HSE06 gives S substituting for N in ZnAl2GeN4 in I-42m (1 in 20) a calculated largest energy gap near the Fermi level of 3.451 eV and a calculated HOMO-LUMO energy gap ΔE_HL of 0.000 eV. r2SCAN gives the (1 0 0) face of CuAuSrGe2 in No. 119 (film thickness 6.5 Å) an average distance from each atom to its closest neighbor of 2.649 Å, a distance between the top and bottom atomic planes of the slab of 4.878 Å and a min. internuclear distance of 2.447 Å. PBEsol predicts that the point defect Ga_Si (4-fold site) in Co3Si7 in No. 229 (sublattice concentration 1/28) (remark: doubtful) has a substitution energy E_sub of 0.0 eV. DSH gives the neutral point defect V_Sb in Al8P3As4Sb in No. 6 (cell size N_atoms = 64) a calculated HOMO-LUMO energy gap ΔE_HL of 0.829 eV, a total spin moment per cell of 1 Bohr magnetons and a largest atomic spin magnetic moment of 0.068 Bohr magnetons. r2SCAN predicts that InHBr in C2/m has a calculated direct band gap of 2.543 eV. r2SCAN predicts that the (1 1 0) face of Cu5Mo in No. 123 (film thickness 3.6 Å) has a N(E) within ~0.2 eV of E_F of 0.550 states/eV per atom. MACE-MPA-0 (machine-learned potential) predicts that the (1 1 0) face of NpSe in No. 225 (film thickness 6.0 Å) has a γ_surf of 1.1 J/m². HISS+SOC predicts that Zr3Te2Se in Cmcm has a N(E) within ~0.4 eV of E_F of 0.306 states/eV per atom and an enthalpy of mixing ΔH_mix from the P63/mmc end members ZrTe and ZrSe of 39.79 meV atom⁻¹. r2SCAN-L predicts that the (1 0 0) face of ZnPdIrCa2 in No. 44 (film thickness 8.3 Å) (remark: doubtful) has a N(E) within ~0.2 eV of E_F of 0.410 states/eV per atom. vdW-DF3-opt1 predicts that the point defect Ba_Nb in Nb in No. 229 (with 3.12% barium) has a N(E) within ~0.4 eV of E_F of 1.354 states/eV per atom. HSE06 predicts that RhWV2 in No. 123 has a calculated bandgap energy of 0.0 eV. r2SCAN+SOC gives the point defect Ge_Si in Pd3Mg2Si in No. 166 (sublattice concentration 1/4) a N(E) within ~0.4 eV of E_F of 0.243 states/eV per atom. PBEsol gives Zn4RuSc2 in No. 129 a second-order elastic constant C33 of 200.2 GPa, a second-order elastic constant C44 of 54.26 GPa, a ν_VRH of 0.266, a longitudinal acoustic velocity (polycrystalline average) of 5.398 km/s, a polycrystalline shear wave velocity of 3.049 km/s and a Debye characteristic temperature from elastic data of 403.5 K. TASK gives In substituting for Cu (site 1 of 2) in Cu2ZnSnO4 in Pmm2 (1 in 8) (remark: doubtful: the cells may differ in a second way, such as a distortion that only some of them made, so their differences needn't come from the stated change) a N(E) within ~0.4 eV of E_F of 0.167 states/eV per atom. HSE06 gives the (1 0 0) face of NiCr5S8 in No. 2 (film thickness 10.1 Å) (remark: not the ground state; doubtful) a calculated bandgap energy of 0.4 eV. PET-OMat-S (machine-learned potential) predicts that the (100) surface of Ag8Sb in I4/mmm (8.7 Å film) has a γ_surf of 0.8 J/m². PBEsol predicts that Hf2Y4As5P in No. 8 has an atomic volume of 22 Å3/atom. HSE06 gives the (10-10) face of BeCs4P2 in No. 166 (film thickness 8.6 Å) a γ_surf of 0.3 J/m². BEEF-vdW predicts that the (10-10) face of AlCuLu in No. 189 (film thickness 18.1 Å) (remark: doubtful: it includes the strain energy of another functional's geometry) has a γ_surf of 1.6 J/m². HSE06 gives the point defect Ga_B in Co2ZrBSi in No. 107 (sublattice concentration 1/5) a N(E) within ~0.4 eV of E_F of 0.287 states/eV per atom. HSE06 gives the (1 0 0) face of NbCs2SeCl5 in No. 107 (film thickness 7.3 Å) a calculated bandgap energy of 3.0 eV. r2SCAN+rVV10 predicts that a 2D slab of In2SiS3 in No. 2 (2 ML) has an orientationally averaged effective hole mass (harmonic average) of 1.117 m₀. WC gives hexagonal antiperovskite Ba3NaN (remark: doubtful: it includes the strain energy of another functional's geometry) a heat of formation of -0.4 eV per atom. r2SCAN predicts that the neutral point defect V_K in AgK2Fr3Sb2 in No. 166 (cell size N_atoms = 32) has a mean radial shift ⟨Δr⟩ of the defect's first neighbours (negative if inward) of -0.207 Å and a maximum host-atom displacement of 0.674 Å. M06-SX gives Ta2SrBa3O9 in No. 164 a calculated largest energy gap near the Fermi level of 5.571 eV and a calculated HOMO-LUMO energy gap ΔE_HL of 5.571 eV. MACE-MPA-0 (machine-learned potential) gives the (1 0 0) face of Pt4Rh4Mo in No. 139 (film thickness 4.1 Å) a γ_surf of 2.2 J/m². r2SCAN gives AlNi4La2P3 in No. 115 a lattice parameter a of 4.022 Å and a lattice parameter c of 9.661 Å. SG4 gives FeSi in Pm-3m a N(E) within ~0.4 eV of E_F of 0.492 states/eV per atom. vdW-DF3-opt2 gives a slab model of the (110) surface of AlAu2 (~8 Å thick, outermost Al replaced by Mg) (remark: doubtful) a workfunction of 4.4 eV. HSE06 gives BaNi3Zn2 in P6/mmm a heat of formation of -0.1 eV per atom. r2SCAN gives the (11-20) face of TaHfCN in No. 156 (film thickness 7.7 Å) a N(E) within ~0.2 eV of E_F of 0.447 states/eV per atom. HSE12s predicts that the (11-20) surface of NiCu5 in P-3m1 (3.8 Å film) (remark: doubtful: it includes the strain energy of another functional's geometry) has a γ_surf of 1.3 J/m².